Calculated properties

1. YNi2Si2 (I4/mmm), (101) surface, no spin: r2SCAN work function φ 3.3 eV
2. (100)-oriented Pb1 Sc1 surface (Fm-3m): r2SCAN+rVV10 work function φ 4.5 eV
3. ZrP (Fm-3m), (100) surface: r2SCAN+rVV10 work function φ 3.8 eV
4. Yb3SiO (Pnma), (100) surface: r2SCAN+rVV10 work function φ 2.7 eV